Q: What does r²SCAN+rVV10 give for a-(Nb2O5)0.333(TiO2)0.667 (remark: a learned potential made the glass)?
A: The Cahill-Pohl minimum thermal conductivity at 300 K is 1.0 W/(m K), the Cahill-Pohl minimum thermal conductivity at high temperature is 1.2 W/(m K), the longitudinal speed of sound is 5.41 km/s and the transverse speed of sound is 2.95 km/s.

Task: estimate the r²SCAN+rVV10 result for a-(SiO2)0.675(La2O3)0.238(Al2O3)0.086 (remark: a learned potential made the glass).
Answer: Cahill-Pohl minimum thermal conductivity at 300 K 0.88 W/(m K), Cahill-Pohl minimum thermal conductivity at high temperature 0.97 W/(m K), longitudinal speed of sound 4.97 km/s and transverse speed of sound 2.63 km/s

Task: estimate the r²SCAN+rVV10 result for a-(Nb2O5)0.4(HfO2)0.4(La2O3)0.2 (remark: a learned potential made the glass).
Answer: Cahill-Pohl minimum thermal conductivity at 300 K 0.82 W/(m K), Cahill-Pohl minimum thermal conductivity at high temperature 0.89 W/(m K), longitudinal speed of sound 4.50 km/s and transverse speed of sound 2.39 km/s

Task: estimate the r²SCAN+rVV10 result for a-Ga13Te32Se55 (at.%) (remark: a learned potential made the glass; its conductivities tend to be high).
Answer: Cahill-Pohl minimum thermal conductivity at 300 K 0.25 W/(m K), Cahill-Pohl minimum thermal conductivity at high temperature 0.26 W/(m K), longitudinal speed of sound 2.21 km/s and transverse speed of sound 1.19 km/s

Task: estimate the r²SCAN+rVV10 result for amorphous Ti67Bi33 oxide (remark: a learned potential made the glass).
Answer: Cahill-Pohl minimum thermal conductivity at 300 K 0.86 W/(m K), Cahill-Pohl minimum thermal conductivity at high temperature 0.95 W/(m K), longitudinal speed of sound 4.48 km/s and transverse speed of sound 2.45 km/s

Task: estimate the r²SCAN+rVV10 result for a-ZnO–SnO2 (61 mol% ZnO, 39 mol% SnO2) (remark: a learned potential made the glass).
Answer: Cahill-Pohl minimum thermal conductivity at 300 K 0.97 W/(m K), Cahill-Pohl minimum thermal conductivity at high temperature 1.1 W/(m K), longitudinal speed of sound 5.23 km/s and transverse speed of sound 2.61 km/s

Task: estimate the r²SCAN+rVV10 result for a-(SiO2)0.694(Al2O3)0.176(ZrO2)0.129 (remark: a learned potential made the glass; the cells have voids).
Answer: Cahill-Pohl minimum thermal conductivity at 300 K 1.0 W/(m K), Cahill-Pohl minimum thermal conductivity at high temperature 1.2 W/(m K), longitudinal speed of sound 5.80 km/s and transverse speed of sound 3.31 km/s

Q: What does r²SCAN+rVV10 give for a-(ZrO2)0.374(La2O3)0.07(TeO2)0.556 (remark: a learned potential made the glass)?
A: The Cahill-Pohl minimum thermal conductivity at 300 K is 0.68 W/(m K), the Cahill-Pohl minimum thermal conductivity at high temperature is 0.72 W/(m K), the longitudinal speed of sound is 3.75 km/s and the transverse speed of sound is 2.09 km/s.

Q: What does r²SCAN+rVV10 give for a-(Al2O3)0.399(SiO2)0.601 (remark: a learned potential made the glass)?
A: The Cahill-Pohl minimum thermal conductivity at 300 K is 1.2 W/(m K), the Cahill-Pohl minimum thermal conductivity at high temperature is 1.5 W/(m K), the longitudinal speed of sound is 6.78 km/s and the transverse speed of sound is 3.88 km/s.

Task: estimate the r²SCAN+rVV10 result for a-(Ta2O5)0.59(Y2O3)0.22(La2O3)0.19 (remark: a learned potential made the glass).
Answer: Cahill-Pohl minimum thermal conductivity at 300 K 0.80 W/(m K), Cahill-Pohl minimum thermal conductivity at high temperature 0.87 W/(m K), longitudinal speed of sound 4.40 km/s and transverse speed of sound 2.31 km/s

Task: estimate the r²SCAN+rVV10 result for amorphous Sb18Si7Te70Se5 (remark: a learned potential made the glass; its conductivities tend to be high).
Answer: Cahill-Pohl minimum thermal conductivity at 300 K 0.23 W/(m K), Cahill-Pohl minimum thermal conductivity at high temperature 0.23 W/(m K), longitudinal speed of sound 2.17 km/s and transverse speed of sound 1.15 km/s

Q: What does r²SCAN+rVV10 give for a-C95Si5 (mass density 2.289 g cm⁻³) (remark: a learned potential made the glass)?
A: The Cahill-Pohl minimum thermal conductivity at 300 K is 1.7 W/(m K), the Cahill-Pohl minimum thermal conductivity at high temperature is 3.1 W/(m K), the longitudinal speed of sound is 11.5 km/s and the transverse speed of sound is 6.53 km/s.

Task: estimate the r²SCAN+rVV10 result for a-(Al2O3)0.25(SiO2)0.5(K2O)0.179(SrO)0.071 (remark: a learned potential made the glass; the cells have voids).
Answer: Cahill-Pohl minimum thermal conductivity at 300 K 0.91 W/(m K), Cahill-Pohl minimum thermal conductivity at high temperature 1.0 W/(m K), longitudinal speed of sound 5.28 km/s and transverse speed of sound 2.98 km/s

Q: What does r²SCAN+rVV10 give for amorphous Si73Ba17Ge10 oxide (remark: a learned potential made the glass)?
A: The Cahill-Pohl minimum thermal conductivity at 300 K is 0.81 W/(m K), the Cahill-Pohl minimum thermal conductivity at high temperature is 0.88 W/(m K), the longitudinal speed of sound is 4.47 km/s and the transverse speed of sound is 2.65 km/s.

Q: What does r²SCAN+rVV10 give for a-Si0.65Al0.21Zr0.14O0.74N0.77 (remark: a learned potential made the glass)?
A: The Cahill-Pohl minimum thermal conductivity at 300 K is 1.4 W/(m K), the Cahill-Pohl minimum thermal conductivity at high temperature is 1.8 W/(m K), the longitudinal speed of sound is 8.03 km/s and the transverse speed of sound is 4.48 km/s.

Task: estimate the r²SCAN+rVV10 result for a-Ge40Sb26Te14Se20 (at.%) (remark: a learned potential made the glass; its conductivities tend to be high).
Answer: Cahill-Pohl minimum thermal conductivity at 300 K 0.34 W/(m K), Cahill-Pohl minimum thermal conductivity at high temperature 0.35 W/(m K), longitudinal speed of sound 2.78 km/s and transverse speed of sound 1.55 km/s

Q: What does r²SCAN+rVV10 give for a-(Al2O3)0.333(MgO)0.533(SiO2)0.133 (remark: a learned potential made the glass)?
A: The Cahill-Pohl minimum thermal conductivity at 300 K is 1.3 W/(m K), the Cahill-Pohl minimum thermal conductivity at high temperature is 1.7 W/(m K), the longitudinal speed of sound is 7.32 km/s and the transverse speed of sound is 3.99 km/s.

Task: estimate the r²SCAN+rVV10 result for a-Y0.63Sc0.21Zr0.09Hf0.07O1.05N0.35 (remark: a learned potential made the glass).
Answer: Cahill-Pohl minimum thermal conductivity at 300 K 0.94 W/(m K), Cahill-Pohl minimum thermal conductivity at high temperature 1.1 W/(m K), longitudinal speed of sound 5.57 km/s and transverse speed of sound 2.89 km/s

Q: What does r²SCAN+rVV10 give for amorphous In59Sn41 oxide (remark: a learned potential made the glass)?
A: The Cahill-Pohl minimum thermal conductivity at 300 K is 0.91 W/(m K), the Cahill-Pohl minimum thermal conductivity at high temperature is 1.0 W/(m K), the longitudinal speed of sound is 5.08 km/s and the transverse speed of sound is 2.55 km/s.

Q: What does r²SCAN+rVV10 give for amorphous Nb76Ti24 oxide (remark: a learned potential made the glass)?
A: The Cahill-Pohl minimum thermal conductivity at 300 K is 0.90 W/(m K), the Cahill-Pohl minimum thermal conductivity at high temperature is 1.0 W/(m K), the longitudinal speed of sound is 4.99 km/s and the transverse speed of sound is 2.69 km/s.

Q: What does r²SCAN+rVV10 give for a-(ZrO2)0.695(TiO2)0.235(Ta2O5)0.07 (remark: a learned potential made the glass)?
A: The Cahill-Pohl minimum thermal conductivity at 300 K is 1.1 W/(m K), the Cahill-Pohl minimum thermal conductivity at high temperature is 1.2 W/(m K), the longitudinal speed of sound is 5.80 km/s and the transverse speed of sound is 3.00 km/s.

Task: estimate the r²SCAN+rVV10 result for amorphous Sb33Te35Se32 (remark: a learned potential made the glass; its conductivities tend to be high).
Answer: Cahill-Pohl minimum thermal conductivity at 300 K 0.25 W/(m K), Cahill-Pohl minimum thermal conductivity at high temperature 0.25 W/(m K), longitudinal speed of sound 2.25 km/s and transverse speed of sound 1.19 km/s

Task: estimate the r²SCAN+rVV10 result for a-HfO2-ZrO2 (molar ratio 88:12) (remark: a learned potential made the glass).
Answer: Cahill-Pohl minimum thermal conductivity at 300 K 0.93 W/(m K), Cahill-Pohl minimum thermal conductivity at high temperature 1.0 W/(m K), longitudinal speed of sound 4.85 km/s and transverse speed of sound 2.51 km/s

Task: estimate the r²SCAN+rVV10 result for a-Hf0.54La0.46O1.02N0.5 (remark: a learned potential made the glass).
Answer: Cahill-Pohl minimum thermal conductivity at 300 K 0.73 W/(m K), Cahill-Pohl minimum thermal conductivity at high temperature 0.78 W/(m K), longitudinal speed of sound 4.33 km/s and transverse speed of sound 2.20 km/s